{"compound": "β-Si3N4", "system": "Hf_{Si} defect, lowest-energy structure taken separately for each charge", "method": "DFT-HSE06", "remark": "not checked against measurements", "minimum principal component of the elastic dipole tensor for q = 0 (positive = expansive) [eV]": 13.9, "intermediate eigenvalue of the elastic dipole tensor in charge state 0 (positive for lattice expansion) [eV]": 21.1, "largest eigenvalue of the defect force-dipole tensor at charge 0 (positive when the defect expands the lattice) [eV]": 24.2}
{"compound": "wurtzite AlN", "space_group": "P63mc", "system": "Hf_{Al} defect, lowest-energy structure taken separately for each charge", "method": "DFT-r2SCAN", "remark": "not checked against measurements", "minimum principal component of the elastic dipole tensor for q = 0 (positive = expansive) [eV]": 11.5, "intermediate eigenvalue of the elastic dipole tensor in charge state 0 (positive for lattice expansion) [eV]": 12.4, "largest eigenvalue of the defect force-dipole tensor at charge 0 (positive when the defect expands the lattice) [eV]": 13.9}
{"compound": "alpha-quartz SiO2", "space_group": "P3221", "system": "Ga_{Si} defect, lowest-energy structure taken separately for each charge", "method": "DD-r2SCAN", "remark": "the supercell may bias an open shell's anisotropy; not checked against measurements", "minimum principal component of the elastic dipole tensor for q = 0 (positive = expansive) [eV]": 0.9, "intermediate eigenvalue of the elastic dipole tensor in charge state 0 (positive for lattice expansion) [eV]": 1.2, "largest eigenvalue of the defect force-dipole tensor at charge 0 (positive when the defect expands the lattice) [eV]": 4.3}
{"compound": "monoclinic HfO2", "system": "Co_{Hf} defect, lowest-energy structure taken separately for each charge", "method": "DFT-r2SCAN", "remark": "the supercell may bias an open shell's anisotropy; not checked against measurements", "lowest of the three principal elastic dipole components, charge -1, Fermi level pinned to the VBM (positive = lattice dilation) [eV]": -6.6, "second-largest principal value of the elastic dipole tensor Pij at q = -1 with the Fermi level at the valence band edge (positive sign for expansion) [eV]": -1.8, "largest principal elastic dipole component, q = -1, Fermi level referenced to and set at the VBM (positive sign for lattice dilation) [eV]": -0.6}
{"compound": "α-Al2O3", "space_group": "R-3c", "system": "O_{i}-Cl_{O}, lowest-energy structure taken separately for each charge", "method": "DFT-HSE06", "remark": "not checked against measurements", "lowest of the three principal elastic dipole components, charge -1, Fermi level pinned to the VBM (positive = lattice dilation) [eV]": 20.3, "second-largest principal value of the elastic dipole tensor Pij at q = -1 with the Fermi level at the valence band edge (positive sign for expansion) [eV]": 38.5, "largest principal elastic dipole component, q = -1, Fermi level referenced to and set at the VBM (positive sign for lattice dilation) [eV]": 46.0}
{"compound": "4H-SiC", "space_group": "P63mc", "system": "interstitial P, in the lowest form on its migration path", "method": "DD-r2SCAN", "remark": "a rival form or path lies close; not checked against measurements", "lowest of the three principal elastic dipole components, charge -1, Fermi level pinned to the VBM (positive = lattice dilation) [eV]": 25.1, "second-largest principal value of the elastic dipole tensor Pij at q = -1 with the Fermi level at the valence band edge (positive sign for expansion) [eV]": 35.0, "largest principal elastic dipole component, q = -1, Fermi level referenced to and set at the VBM (positive sign for lattice dilation) [eV]": 41.8}
{"compound": "monoclinic ZrO2", "space_group": "P21/c", "system": "Mn on Zr's site, in its lowest form at each charge", "method": "DD-r2SCAN", "remark": "the supercell may bias an open shell's anisotropy; not checked against measurements", "lowest of the three principal elastic dipole components, charge -2, Fermi level pinned to the VBM (positive = lattice dilation) [eV]": 1.5, "second-largest principal value of the elastic dipole tensor Pij at q = -2 with the Fermi level at the valence band edge (positive sign for expansion) [eV]": 2.0, "largest principal elastic dipole component, q = -2, Fermi level referenced to and set at the VBM (positive sign for lattice dilation) [eV]": 10.5}
{"compound": "HfZrO4", "space_group": "Pc", "system": "Mn on Hf's site, an ordered alloy, in its lowest form at each charge", "method": "DD-r2SCAN", "remark": "the supercell may bias an open shell's anisotropy; not checked against measurements", "lowest of the three principal elastic dipole components, charge -2, Fermi level pinned to the VBM (positive = lattice dilation) [eV]": 2.0, "second-largest principal value of the elastic dipole tensor Pij at q = -2 with the Fermi level at the valence band edge (positive sign for expansion) [eV]": 9.0, "largest principal elastic dipole component, q = -2, Fermi level referenced to and set at the VBM (positive sign for lattice dilation) [eV]": 9.7}
{"compound": "c-Si", "system": "C_{i}-B_{Si}, lowest-energy structure taken separately for each charge", "method": "DFT-HSE06", "lowest of the three principal elastic dipole components, charge -1, Fermi level pinned to the VBM (positive = lattice dilation) [eV]": -9.8, "second-largest principal value of the elastic dipole tensor Pij at q = -1 with the Fermi level at the valence band edge (positive sign for expansion) [eV]": -5.4, "largest principal elastic dipole component, q = -1, Fermi level referenced to and set at the VBM (positive sign for lattice dilation) [eV]": 8.1}
{"compound": "wurtzite GaN", "system": "F_{N}-F_{N}, lowest-energy structure taken separately for each charge", "method": "DFT-HSE06", "remark": "the pair may not be bound; not checked against measurements", "lowest of the three principal elastic dipole components, charge +4, Fermi level pinned to the VBM (positive = lattice dilation) [eV]": 12.3, "second-largest principal value of the elastic dipole tensor Pij at q = +4 with the Fermi level at the valence band edge (positive sign for expansion) [eV]": 24.1, "largest principal elastic dipole component, q = +4, Fermi level referenced to and set at the VBM (positive sign for lattice dilation) [eV]": 25.7}
{"compound": "β-Ga2O3", "space_group": "C2/m", "system": "Ti on Ga's site, in its lowest form at each charge", "method": "DFT-HSE06", "remark": "the supercell may bias an open shell's anisotropy; not checked against measurements", "minimum principal component of the elastic dipole tensor for q = 0 (positive = expansive) [eV]": 3.2, "intermediate eigenvalue of the elastic dipole tensor in charge state 0 (positive for lattice expansion) [eV]": 3.5, "largest eigenvalue of the defect force-dipole tensor at charge 0 (positive when the defect expands the lattice) [eV]": 5.3}
{"compound": "sinoite (Si2N2O)", "system": "N_{O} defect, lowest-energy structure taken separately for each charge", "method": "DD-r2SCAN", "remark": "the supercell may bias an open shell's anisotropy; not checked against measurements", "lowest of the three principal elastic dipole components, charge +1, Fermi level pinned to the VBM (positive = lattice dilation) [eV]": 0.6, "second-largest principal value of the elastic dipole tensor Pij at q = +1 with the Fermi level at the valence band edge (positive sign for expansion) [eV]": 1.3, "largest principal elastic dipole component, q = +1, Fermi level referenced to and set at the VBM (positive sign for lattice dilation) [eV]": 3.6}